Calculated properties

[PBEsol] NbAg4 [I4/m]: formation energy = 0.3 eV/atom
[LDA] HfCo3B [Pm-3m]: formation energy = -0.6 eV/atom
[rSCAN] AuIrS2 [R-3m, rhombohedral] (remark: doubtful: it includes the strain energy of another functional's geometry): formation energy = -0.4 eV/atom
[PBEsol] BaSrW2O8 [I-4m2]: formation energy = -2.7 eV/atom